{"formula": "barium copper arsenide (BaCu2As2)", "sg": "I4/mmm, No. 139", "xc": "r²SCAN+rVV10", "spin polarisation of the current, negative for the minority spin [%]": 0.00, "root-mean-square Fermi velocity [10⁵ m/s]": 5.38, "lowest plasma frequency of any direction [eV]": 3.23, "resistivity times mean free path [10⁻¹⁶ Ω m²]": 15.7, "resistivity times mean free path, along the best axis [10⁻¹⁶ Ω m²]": 13.2, "resistivity times mean free path, along the worst axis [10⁻¹⁶ Ω m²]": 25.2}